{"compound": "W2As2IBr", "space_group": "Pm", "method": "r²SCAN+D3(BJ)", "mean bond length at the I site for 3-fold coordination [angstrom]": 2.783, "mean bond length at the Br site for 3-fold coordination [angstrom]": 2.602}
{"compound": "As3 In4 Sb1", "space_group": "P-43m", "system": "neutral Sb vacancy (VSb), 32-atom simulation cell", "method": "GGA-PBEsol", "remark": "doubtful: the moment doesn't fit the electron count, so bands are partly filled on this k-mesh", "total spin moment ms of the cell [Bohr magnetons]": 0.738, "highest spin moment of any atom [Bohr magnetons]": 0.040}
{"compound": "(10-10)-oriented wurtzite cadmium telluride surface", "space_group": "P6_3mc", "system": "d_slab = 15.9 Å", "method": "RPBE+D3", "remark": "doubtful: it includes the strain energy of another functional's geometry", "surface energy per unit area [J/m²]": 0.3}
{"compound": "(11-20)-oriented Al6 Ni1 Ru1 surface", "space_group": "P-6m2", "system": "d_slab = 4.2 Å", "method": "LDA", "work function Φ [eV]": 4.5}
{"compound": "(010)-oriented Co1 Ni2 Pt2 surface", "space_group": "Imm2", "system": "d_slab = 7.2 Å", "method": "PW91", "work function Φ [eV]": 5.2}
{"compound": "(010)-oriented Al3 Ga1 surface", "space_group": "C2/m", "system": "d_slab = 8.8 Å", "method": "GGA-PBE", "computed Eg [eV]": 0.0}
{"compound": "Hf2ZrS6", "space_group": "C2/m", "system": "sheet, 1 layer", "method": "r²SCAN", "ionization energy [eV]": 6.7}
{"compound": "C1 Mo1 Nb1 Si1", "space_group": "P3m1", "system": "B-on-C substitution (BC), doped with 25% boron", "method": "r²SCAN", "remark": "doubtful: the average over energy may be far from the value at the Fermi level itself, and can even change the other way", "density of states within about 0.4 eV of the Fermi energy [states/eV per atom]": 0.588}
{"compound": "Ba2LaCu3O7", "space_group": "Pmmm", "system": "neutral O vacancy (site 2 of 4), 26-atom cell", "method": "GGA-PBE", "remark": "doubtful", "density of states within about 0.4 eV of the Fermi energy [states/eV per atom]": 0.283}
{"compound": "O4 Si1 Sn1", "space_group": "Pnc2", "method": "rigid-ion Morse (force field)", "remark": "doubtful: it relaxed to a cell whose proportions differ from the given one's by over 8%", "K0 [GPa]": 176}
{"compound": "Ga1 In1 S3", "space_group": "R32", "system": "neutral interstitial Li atom (Li_i), relative to the pure elements, supercell of 30 atoms", "method": "optB88-vdW", "remark": "doubtful: it includes the strain energy of another functional's geometry", "ΔEf [eV]": -1.3}
{"compound": "Na4Zn3HgAs4", "space_group": "I-42m", "method": "GGA-PBEsol", "Voigt–Reuss–Hill shear modulus [GPa]": 18.91, "E_VRH [GPa]": 49.12, "highest Γ-point phonon frequency of the simulation cell [cm^-1]": 210.0, "energy relative to the composition-weighted average of NaZnAs and NaHgAs in their P4/nmm forms [meV per atom]": 9.609, "νH": 0.298, "longitudinal wave velocity of the polycrystalline aggregate [km s⁻¹]": 3.543}
{"compound": "(11-20)-oriented Al1 Ga4 N3 P2 surface", "space_group": "R3m", "system": "d_slab = 5.1 Å", "method": "r²SCAN", "remark": "doubtful: it includes the strain energy of another functional's geometry", "surface energy per unit area [J/m²]": 0.9}
{"compound": "Fe1 Mn1", "space_group": "Pm-3m", "method": "GGA-PBEsol", "density of states within about 0.4 eV of the Fermi energy [states/eV per atom]": 1.292, "spin polarisation in the vicinity of the Fermi level [%]": 51.92, "highest spin moment of any atom [Bohr magnetons]": 1.815}
{"compound": "TaWS3Te", "space_group": "P3m1", "system": "V substituting for Ta, 1 in 4", "method": "r²SCAN+D3(BJ)", "substitutional energy [eV]": 0.7}
{"compound": "WSSe", "space_group": "R3m", "system": "sheet, 1 layer", "method": "rSCAN", "remark": "doubtful", "electron affinity (EA) [eV]": 3.4}
{"compound": "(010)-oriented O7 Sc2 Si1 Ti1 surface", "space_group": "Cm", "system": "d_slab = 4.3 Å", "method": "GGA-PBEsol", "average nearest-neighbour interatomic distance [angstrom]": 1.774, "extent of the slab's atomic coordinates along the surface normal [angstrom]": 3.121, "separation of the closest pair of atoms [angstrom]": 1.620}
{"compound": "Ag1 As1 Sr1", "space_group": "P6_3/mmc", "system": "neutral As on the Ag site (AsAg), relative to the pure elements, supercell of 24 atoms", "method": "PET-MAD-S 1.6+D3(BJ) (machine-learned potential)", "ΔEf [eV]": 0.8}
{"compound": "Ge3 O8 Si1", "space_group": "Pmmm", "system": "Ga-on-Ge substitution (GaGe) (site 3 of 3), 1 out of 12", "method": "vdW-DF2", "remark": "doubtful: it includes the strain energy of another functional's geometry", "substitutional energy [eV]": 0.1}
{"compound": "CdIn2", "space_group": "C2/m", "system": "(001) surface, 15.2 Å film", "method": "GGA-PBE", "remark": "doubtful: it includes the strain energy of another functional's geometry", "surface energy per unit area [J/m²]": 0.2}
{"compound": "Ba3 Ge2", "space_group": "P4_32_12", "method": "GGA-PBEsol", "E_form [eV atom⁻¹]": -0.6}
{"compound": "Cr3Mo3Si2", "space_group": "R32", "method": "GGA-PBEsol", "remark": "doubtful: it includes the strain energy of another functional's geometry", "E_form [eV atom⁻¹]": -0.3}
{"compound": "silicon", "system": "neutral Si vacancy (VSi), 32-atom simulation cell", "method": "HSE", "computed maximum bandgap in the neighbourhood of the Fermi energy [eV]": 0.276, "computed highest occupied to lowest unoccupied eigenvalue gap [eV]": 0.000, "observed": "undoped Si (crystalline, Fd-3m): band gap = 1.1 eV"}
{"compound": "Bi1 Se1 Te1 Tl1", "space_group": "R3m", "system": "neutral Te on the Tl site (TeTl), 28-atom simulation cell", "method": "GGA-PBEsol", "mean radial shift ⟨Δr⟩ of the defect's first neighbours (negative if inward) [angstrom]": -0.101, "maximum atomic displacement in the host lattice [angstrom]": 0.513}